At the r²SCAN+rVV10 level, C5H3Ag2N3O5 (space group P21/c) shows an n-type DOS effective mass of 19 m₀, an effective conduction band density of states (300 K) of 2e+21 per cm³, an energy separation between the two lowest conduction bands of 0.00 eV, a mh of 8.3 m₀, a density of states effective mass of holes of 12 m₀ and a hole effective density of states (Nv) at 300 K of 1e+21 per cm³.
At the DFT (r2SCAN) level, KAgCr2O7 (space group Pnma) shows an n-type DOS effective mass of 10 m₀, an effective conduction band density of states (300 K) of 8.4e+20 per cm³, an energy separation between the two lowest conduction bands of 0.00 eV, a mh of 1.5 m₀, a density of states effective mass of holes of 7.5 m₀ and a hole effective density of states (Nv) at 300 K of 5.2e+20 per cm³.